DFT results

wurtzite GaN, interstitial W, total magnetic moment 1 μB for q = +3 and 2 μB for q = +2, metastable configuration at q = +2 by r2SCAN (remark: such values missed their lab check) -> relaxation energy in charge state +3, from the equilibrium geometry of charge state +2 0.67 eV, Huang–Rhys factor on the q = +3 potential energy surface, starting from the q = +2 structure 30, effective phonon energy ħΩ in charge state +3, along the +3/+2 configuration coordinate 19 meV, effective phonon energy ħΩ in charge state +2, along the +3/+2 configuration coordinate 16 meV, emission FWHM at 0 K for hole capture in charge state +2 0.36 eV
zinc-blende Si0.5Ge0.5 [#216], interstitial B, an ordered alloy, charge 0, spin 1/2, about Cs symmetry, nucleus: Si with 4 Ge at 2.40 to 2.46 Å, 5.85 Å from the atom with the most spin by HSE06 (remark: this charge is never the stable one; the isotropic part lacks core polarization) -> ²⁹Si A-tensor principal component of least magnitude -53.1 MHz, intermediate-magnitude principal value of the ²⁹Si hyperfine tensor -53.2 MHz, ²⁹Si A-tensor eigenvalue of greatest magnitude -65.2 MHz
wurtzite Al0.75Sc0.25N with B on 8.33% of the cation sites, (0001) film at -1% biaxial strain, one quasi-random Al32Sc12B4N48 cell by r2SCAN (remark: not checked against measurements) -> a-axis length 3.178 angstrom, c 5.016 angstrom
intermediate in the aqueous cleavage of the Si-Si bond of Si(OH)3-SiH3 (a cluster model of silicon) by water, 4 further explicit waters, in pure water, associative path; at this point: adduct by B3LYP-D4/C-PCM -> Si–Si distance to the leaving group 2.342 angstrom
isolated neutral As–Pb atom pair, state: lowest found, energy reference: free atoms by scalar-relativistic MP2 (remark: not checked against measurements; less sure, as one determinant describes the pair poorly) -> interatomic potential energy U(r) at r = 0.7 Å 998.1 eV
process e⁻ + InCl(OH) → InCl + OH⁻ (dissociative attachment, gas phase) by PBE0-D3(BJ)//ωB97X-D3(BJ) (remark: not checked against measurements) -> thermochemical threshold at 0 K 0.02 eV
one Y atom on suspended single-layer 1H-WS2 with a vacancy cluster of one W plus three nearest-neighbour S atoms, cut from the top face by rev-vdW-DF2 on r²SCAN+rVV10 geometries (remark: the same calculation in r2SCAN+rVV10 missed its lab check) -> −ΔE_ads at the most stable site, relative to the free atom 6.71 eV, E_TS − E_free atom for penetration through the sheet -5.80 eV, most favorable site energy, adatom on the perfect sheet as reference -4.78 eV, energy at the top of the pass-through path measured from the adatom state on the pristine monolayer -3.88 eV
Hf(OiPr)4 adsorbed on amorphous HfO2 with 6.7 OH per nm², molecularly adsorbed at 0.42 per nm² by ωB97M-V//r²SCAN+rVV10 (remark: not checked against measurements; one small patch, and a learned potential made the glass; counts from the monomer, though the vapour can be largely dimers) -> binding energy to the surface (negative if bound) -3.54 eV
monoclinic HfO2, space group P21/c, doped with cadmium (3.12% of cation sites) and containing 1.56% compensating oxygen vacancies, fully relaxed, single Hf31CdO63 SQS by HSE06 (remark: not checked against measurements) -> orientationally averaged ε_∞ 4.23
Si_Mo in free-standing monolayer 2H-MoTe2 by r²SCAN+rVV10 -> ground-state charge for electron chemical potential at midgap 0.00 e
decomposition of surface-bound SiCl4 to surface-bound SiCl3 and chlorine adatom on Rh(211) by optB88-vdW//rev-vdW-DF2 (remark: the same calculation in rev-vdW-DF2 missed its lab check; the saddle is mainly another motion than the bond's breaking; further bonds break past the saddle) -> activation energy from the adsorbed reactant 0.13 eV, transition-state energy referenced to the vapor-phase reactant -0.79 eV
gaseous SiH3(CH2tBu), name: (neopentyl)silane by B2GP-PLYP-D3(BJ)//ωB97X-D3(BJ) (remark: not checked against measurements) -> vertical ionization potential 10.39 eV, adiabatic ionization potential 9.38 eV
isolated neutral Ar–Os atom pair, lowest electronic state found, interaction energy divided by the bare nuclear Coulomb repulsion by scalar-relativistic r²SCAN (remark: not checked against measurements; lacks spin-orbit coupling, which matters here) -> interatomic screening function at 1 Å separation 0.00710, interatomic screening function at 1.1 Å separation 0.00495, interatomic screening function at 1.2 Å separation 0.00349, interatomic screening function at 1.3 Å separation 0.00247, interatomic screening function at 1.4 Å separation 0.00175, interatomic screening function at 1.5 Å separation 0.00125
aqueous species Bi(C3H4N2)(H2O)7³⁺, dodecahedral, singlet, ligand bound by 1 ring N, protonated at ring N; ligand, in any protonation state: pyrazole by ωB97M-V/SMD//B3LYP-D4 with no outer waters -> WBI(Bi–N_ring) 0.39, minimum Bi–water Wiberg bond order 0.17, greatest Bi–O_w Wiberg index among the water ligands 0.26
single Hf atom on suspended monolayer h-BN with a six-atom nanopore (one ring missing), adatom at its adsorption site, supercell with 66 sheet atoms by r²SCAN+rVV10 -> energy of the highest occupied state referenced to the atom-side vacuum level -4.67 eV, energy of the lowest unoccupied state referenced to the atom-side vacuum level -3.28 eV
gaseous CFCl2, name: dichlorofluoromethyl radical by r²SCAN-D4//ωB97X-D3(BJ) -> adiabatic ionization potential 8.23 eV
Ca2Pt2Cd [Immm], r2SCAN structure, axes a < b < c by r2SCAN -> a-axis ρ₀λ figure of merit in the constant-mean-free-path approximation 11.4 ×10⁻¹⁶ Ω m², (ρ₀λ)_b, constant mean free path 14.0 ×10⁻¹⁶ Ω m², ρ₀λ product along c (constant mean free path approximation) 21.6 ×10⁻¹⁶ Ω m², resistivity times electron mean free path (same λ for all states, from the directional mean of the conductivity) 14.6 ×10⁻¹⁶ Ω m²
elementary step *SiHN(C(CH3)(NCH(CH3)2))(CH(CH3)2) → *iPr-amd + *SiH on CoSi(100) (Co/Si-terminated), iPr-amd: N,N'-diisopropylacetamidinate by harmonic transition-state theory on r²SCAN+rVV10//rev-vdW-DF2 (remark: the same calculation in rev-vdW-DF2 missed its lab check on barriers; the slab's lower magnetic state isn't used) -> log₁₀ of the forward rate constant k_f (s⁻¹) at 200 °C 11.1, log₁₀ of the forward rate constant k_f (s⁻¹) at 300 °C 11.4, log₁₀ of the forward rate constant k_f (s⁻¹) at 400 °C 11.6, log₁₀(k_−1/s⁻¹), reverse step, per site with θ = 1 for each reacting adsorbate, T = 300 °C 8.8
beta-Ga2O3 [#12], O site, CN = 3, incl. 2 Ga_tet by PBEsol -> smallest eigenvalue of the on-site force-constant matrix of O 4.6 eV/Å², on-site force constant of O along the intermediate principal axis 20.7 eV/Å², maximum principal value of the onsite force-constant tensor Φ_ii of the oxygen atom 24.1 eV/Å²
diamond cubic Si, pair made of a substitutional C dopant and a substitutional Au dopant, charge state 0, Cs symmetry, close to C3v by HSE06 at r²SCAN's lattice -> mean C–Si distance over 3 neighbors of the defect C atom in a 64-site cell with one k-point 1.944 angstrom
reaction CCCC* → 2 C2* on Al-terminated θ-CuAl2(001) by harmonic transition-state theory on RPBE//rev-vdW-DF2 (remark: the surface itself rearranges) -> log₁₀ of the forward rate constant k_f (s⁻¹) at 200 °C -0.7, log₁₀ of the forward rate constant k_f (s⁻¹) at 300 °C 1.8, log₁₀ of the forward rate constant k_f (s⁻¹) at 400 °C 3.5, log₁₀(k_−1/s⁻¹), reverse step, per site with θ = 1 for each reacting adsorbate, T = 300 °C 3.7
GaN in the flat-layer P6_3/mmc-type hexagonal structure (planarity imposed), 33.3% of cation sites occupied by La, on a wurtzite-phase (0001) template at +1% epitaxial strain, single quasirandom Ga32La16N48 supercell by HSE06 on r²SCAN+rVV10 geometries (remark: not checked against measurements) -> ΔE_v (E_v minus that of the wurtzite film, anion-referenced) 0.29 eV, lowest unoccupied eigenvalue with the wurtzite film's set to zero (anion alignment) -0.13 eV
gaseous CoS⁺, quintet, cation of: cobalt monosulfide by r²SCAN-D4//ωB97X-D3(BJ) (remark: the singlet is spin-contaminated, so the true gap may differ much) -> electronic energy of the S = 0 state relative to the S = 2 state 0.61 eV
the aqueous equilibrium [Ga(H2O)6]³⁺ + C6H5O3⁻ ⇌ [Ga(C6H5O3)(H2O)4]²⁺ + 2 H2O, ligand, in any protonation state: maltolate by ωB97M-V/SMD//B3LYP-D4 with 12 explicit outer waters (remark: this method missed its lab check; the method's mean absolute error on like measurements is 1.8 log units) -> log10 of the stability constant at 25 °C 14.3, standard reaction Gibbs energy at 25 °C -81.8 kJ mol⁻¹
bare W(110), reaction [C2H3O2]* + HfCp(NMe2)3 → NMe2* + [C2H3O2]Hf(C5H5)(NMe2)2* (HfCp(NMe2)3 = (cyclopentadienyl)tris(dimethylamido)hafnium) at a full inhibitor layer of acetic acid (bound by AcOH → C2H3O2* + ½ H2; 7.4 per nm²), 1.48 nm² cell, gas at 10 Pa by transition-state theory on r²SCAN+rVV10 (remark: not checked against measurements; from a constrained structure, not a true saddle; with estimated vibrations) -> log10 of the pre-exponential factor for the reaction from the adsorbed state in s⁻¹ at 250 °C 8.2, lg(k/s⁻¹) for the reaction starting from the adsorbed state, 250 °C -71.4
transition state for diffusion of O into the Si-terminated MnP-type RhSi(011) surface, axes b < a < c, 1.3 O atoms/nm², between its most stable site up to 2.15 Å deep and that 2.15 to 4.3 Å deep by rev-vdW-DF2 -> height of the oxygen atom over the uppermost atoms of the pristine surface -2.79 angstrom, O–Si nearest-neighbour distance 1.73 angstrom, O–Rh nearest-neighbour distance 2.07 angstrom, O Bader charge -1.50 e
interstitial O near the interface of SiO2 on Si(001) under 1.5% biaxial compression, 0.1 Å into the Si from interface 1, bonded to 2 Si at charge 0, bonded to 2 Si at charge -2, Fermi level at the VBM of Si, against O2 molecules by HISS (remark: one site in one model; not checked against measurements) -> defect formation energy in charge state 0 -4.20 eV, defect formation energy in charge state -2 1.18 eV
Ru(0001) whose terrace holds 6.0 Cl atoms per nm², etch step *RuO2 + *Cl → RuO2Cl(g) (the Ru is an adatom, and takes Cl from the terrace), cell area 1.01 nm² by rev-vdW-DF2//r²SCAN+rVV10 (remark: not checked against measurements) -> reaction energy to the adsorbed products, before desorption 0.41 eV, reaction energy to the adsorbed product in its most stable configuration found -0.01 eV
loss of the CH3NC(CH3)NCH2 ligand from Co(CH3NC(CH3)NCH2)* to the Co(0001) surface, leaving Co* by RPBE//rev-vdW-DF2 (remark: this method puts whole depositions too far uphill) -> energy of reaction with all species adsorbed separately 0.51 eV
intermediate that forms as HF cleaves the Si–N bond of an aqueous Si(OH)3-NHCH3 cluster representing SiCN, 3 further explicit waters, etchant at 1 mol/L, associative path; at this point: adduct by B3LYP-D4/C-PCM -> internuclear distance of the scissile Si–N bond to the leaving group 1.949 angstrom, length of the new Si-F bond 1.711 angstrom, new bond–leaving group bond angle 179 deg
polar orthorhombic (Pca21) Hf0.5Zr0.5O2 with Sc on 3.12% of the cation sites and P on 3.12% of the cation sites, stress-free, one quasi-random Hf15Zr15ScPO64 cell by PBEsol -> one third of the trace of the static dielectric tensor at fixed strain 24.5, ε_a at fixed strain (static, long axis) 21.3, static dielectric constant along b at fixed strain 26.0, polar-axis (c) static dielectric constant, strain-clamped 26.2
the reaction Mo(CH3)F4* → MoF4* + CH3* on Mo(110) by harmonic transition-state theory on rev-vdW-DF2 (remark: this method missed its lab check on barriers) -> log₁₀ of the forward rate constant k_f (s⁻¹) at 200 °C 6.6, log₁₀ of the forward rate constant k_f (s⁻¹) at 300 °C 7.8, log₁₀ of the forward rate constant k_f (s⁻¹) at 400 °C 8.6, log₁₀(k_−1/s⁻¹), reverse step, per site with θ = 1 for each reacting adsorbate, T = 300 °C -0.1